DFT results

DD-PBE0 on HSE06 geometries predicts that F on O's site next to Sc on Hf's site in monoclinic HfO2 (space group P21/c) (charge +1, spin 1/2, on the O site with 3 Hf at a mean 2.08 Å, about C1 symmetry, nucleus: Sc with 6 O at 2.09 to 2.21 Å and 1 F at 2.19 Å, part of the defect, 2.16 Å from the atom with the most spin) (remark: transition-metal guests' couplings missed their lab check) has an a_iso(⁴⁵Sc) of -11.5 MHz and an axial ⁴⁵Sc HFC parameter b (A∥ = A_iso + 2b) of 0.30 MHz.
HSE06 hybrid DFT gives substitutional scandium on the zirconium site (ScZr) in monoclinic ZrO₂ (charge 0, spin 1/2, about C1 symmetry, nucleus: Sc with 7 O at 2.06 to 2.35 Å, part of the defect, 2.2 Å from the atom with the most spin) (remark: transition-metal guests' couplings missed their lab check; a lower, rearranged state exists) an a_iso(⁴⁵Sc) of -12.2 MHz and an axial ⁴⁵Sc HFC parameter b (A∥ = A_iso + 2b) of -0.28 MHz.
r2SCAN on HSE06 geometries predicts that the sulfur-scandium pair (SN–ScAl) in wurtzite AlN (space group P6₃mc, hexagonal) (charge 0, spin 1/2, about Cs symmetry, nucleus: Sc with 4 N at 2.05 to 2.46 Å and 1 S at 2.39 Å, part of the defect and with the most spin) (remark: transition-metal guests' couplings missed their lab check; the orbital term is left out, and may be large) has an a_iso(⁴⁵Sc) of -35.6 MHz and an axial ⁴⁵Sc HFC parameter b (A∥ = A_iso + 2b) of -22.7 MHz.
r2SCAN on HSE06 geometries predicts that the boron-scandium pair (BMg–ScMg) in MgO (space group Fm3̄m, cubic) (charge -1, spin 1/2, about Cs symmetry, nucleus: Sc with 6 O at 2.05 to 2.41 Å and 1 B at 2.38 Å, part of the defect, 2.38 Å from the atom with the most spin) (remark: transition-metal guests' couplings missed their lab check) has an a_iso(⁴⁵Sc) of -5.38 MHz and an axial ⁴⁵Sc HFC parameter b (A∥ = A_iso + 2b) of 9.15 MHz.
DD-PBE0 on HSE06 geometries predicts that Sc on Si's site next to interstitial C in 4H-SiC (space group P63mc) (4H polytype, charge 0, spin 1/2, on the quasi-cubic site of Si, about Cs symmetry, nucleus: Sc with 6 C at 2.09 to 2.61 Å, part of the defect, 2.34 Å from the atom with the most spin) (remark: transition-metal guests' couplings missed their lab check) has an a_iso(⁴⁵Sc) of -29.9 MHz and an axial ⁴⁵Sc HFC parameter b (A∥ = A_iso + 2b) of 8.19 MHz.